Calculated properties

[RPBE on r2SCAN geometries] Al2Pt (space group Fm-3m), Rh substitutional on Pt (remark: not checked against measurements): solution energy (against bulk Rh and bulk Pt) = 0.69 eV
[binary-encounter-Bethe (BEB) theory on G0W0 levels//ωB97X-D3(BJ)] gaseous B(OMe)2, name: dimethoxoboron (remark: this method missed its lab check): peak total electron-impact ionization cross section = 11.2 Å²
[r2SCAN+rVV10] clean (100) facet of MgO, etch step CF4(g) → CF3 (on 1 Mg and 1 O) + F (on 1 Mg), with the surface's Mg-O parted (CF4 breaking its C-F bond), 1.41 nm² slab model (remark: charges from the smooth valence density): Bader charge of the reacting Mg atom at the transition state = 1.68 e, Bader charge of the reacting O atom at the transition state = -1.36 e, Bader charge of the reacting C atom at the transition state = 2.11 e, Bader charge of the reacting F atom at the transition state = -0.61 e
[r2SCAN] interstitial C near the interface of nitrided SiO2 on the polar faces of 4H-SiC, 2.2 Å into the amorphous SiO2 from interface 2, the C face, (000-1), of 4H-SiC against nitrided SiO2, bonded to 1 O + 1 Si at charge +2, bonded to 1 O + 2 Si at charge -2, Fermi level at the VBM of 4H-SiC, against graphite (remark: one site in one model; includes a wider rearrangement of the stack; its rebonding leaves an atom further out short of a bond; the defect moves or rebonds away from this site; not converged with the cell's size; not checked against measurements): formation energy (charge -1) = 6.91 eV, formation energy (charge -2) = 9.64 eV
[rev-vdW-DF2] bare Ta(110), ordered monolayer of the carboxylic acid C13H23F3O2 (R-COOH → RCOO* + ½ H2, R = 12,12,12-trifluorododecyl), 4.35 molecules per nm², 1 per cell (remark: a carboxylate has bent over, and binds through its carbon too): number of gauche bonds in the tails = 0 per cell, mean number of bonds to the surface = 9 per molecule, mean bond length from the molecule's O to the surface's Ta = 2.32 Å, mean bond length from the molecule's C to the surface's Ta = 2.50 Å
[HSE06 on r2SCAN+rVV10 geometries] a bilayer of HfSSe (S-Hf-Se from the bottom) on ZrS2 in AbC BaC stacking, sites lettered from the bottom, anions in capitals, strained to a common lattice (remark: not checked against measurements): calculated band gap = 1.23 eV
[r2SCAN] As vacancy near the interface of Al2O3 on As-terminated In0.5Ga0.5As(001), 9.7 Å into the In0.5Ga0.5As from interface 1, the upper As-terminated (001) face of In0.5Ga0.5As against Al2O3, at a site bonded to 2 Ga + 2 In, Fermi level at the VBM of In0.5Ga0.5As, against grey As (remark: one site in one model; the defect moves or rebonds away from this site; not converged with the cell's size; not checked against measurements): formation energy (charge -3) = 4.68 eV
[rev-vdW-DF2] SiBr3N(CH3)2 on the Si/Ti-terminated C54 TiSi2(131) surface (a < b < c setting) (remark: some starts fell apart, so it may be short-lived): shortest bond from adsorbate Br to surface Ti = 2.75 Å, C-N bond length within the adsorbate = 1.47 Å, N-Si bond length within the adsorbate = 1.69 Å, longest Si-Br bond length within the adsorbate = 2.30 Å
[r2SCAN ΔSCF on r2SCAN+rVV10 geometries] hydroxyl-terminated wurtzite ZnO(0001) with bridging OH at a surface density of 5.6 nm⁻², surface O atom (bonded to 2 H and Zn; donating 2 H bonds to O; 0.5 Å above the adsorbate-free surface's top heavy atom) beside reacted SiHMe3 (split into C3H9Si (on O) and H (on Zn)), adsorbate coverage of 0.92 per nm² (remark: its lab check passed, but had no case like this; the slab has an unscreened polarization field; the slab's own field lowers the top's lines by roughly 0.2 eV against the substrate's; other products may be lower): core-level O 1s binding energy (from the vacuum level of the adsorbate-free surface, calibrated to one measured line) = 536.14 eV, core-level O 1s binding-energy shift (relative to the substrate's own line) = 2.87 eV, initial-state part of the O 1s shift (relative to the substrate's own line) = 1.11 eV
[PBEsol] diffusion of the pair of substitutional Mg and a vacancy on Al sites along the (112)[1-10] symmetric tilt grain boundary in θ-CuAl2 (remark: not checked against measurements; the defect's lowest form includes an antisite, and might come apart): segregation energy from the same defect in bulk CuAl2 (negative if bound) = -0.93 eV
[PBEsol] sphalerite (SZn), migration of the Na interstitial, path: the lowest for long-range travel, charge +1 (remark: not checked against measurements): migration barrier = 0.94 eV, migration volume (positive if pressure raises the barrier) = 7.5 Å³, slope of the migration barrier with tensile biaxial strain in the (001) plane (minimum over orientations) = -50 meV/%, slope of the migration barrier with tensile biaxial strain in the (001) plane (maximum over orientations) = -16 meV/%, slope of the migration barrier with tensile strain under uniaxial stress along [110] (minimum over orientations) = -69 meV/%, slope of the migration barrier with tensile strain under uniaxial stress along [110] (maximum over orientations) = 22 meV/%
[RPBE] Co (space group Fm-3m), shear plane (111), shear direction [-1-12], remaining stresses zero (remark: not checked against measurements; the functionals may not fail in the same way; in PBEsol an instability sets in before the peak): engineering shear strain at the peak stress = 31.5 %
[r2SCAN+rVV10] bare α-Al2O3(1-102), etch step *OH + *OH → *O + H2O(g) (H2O forming from OH and a neighbouring OH; once the site has reacted with 2 HF), 1.22 nm² cell (remark: the initial surface may have a lower form): zero-point correction to the activation barrier = -0.12 eV, zero-point correction to the reaction energy (to the separated products) = -0.16 eV
[optB88-vdW//rev-vdW-DF2] elementary step AlI3* → AlI2* + I* on IrAl(110) (Al/Ir termination, Ir precoverage 15.6 nm⁻²), lateral cell area: 1.02 nm² (remark: the same calculation in rev-vdW-DF2 missed its lab check on clean surfaces' barriers): energy of the transition state relative to the gas-phase reactant = -3.29 eV
[LAK on r2SCAN geometries] cubic diamond (Fd-3m) with 0.781% substitution of C by Al (dopant density 1.4×10²¹ cm⁻³), periodically repeated neutral dopants, lattice constants fixed at the undoped r2SCAN values, no SOC (remark: not checked against measurements; its carriers are neither clearly free nor bound): magnetic moment per dopant = 0.84 μB, magnetic moment on Al = 0.08 μB, magnetic moment on Al's neighbors = 0.25 μB
[PBE0-D3(BJ)//ωB97X-D3(BJ)] the gas-phase ligand exchange Hf(N(CH3)2)3Cp + AlCl3 → Hf(N(CH3)2)3Cl + AlCpCl2 (remark: not checked against measurements): reaction enthalpy at 298 K = 6.4 kJ/mol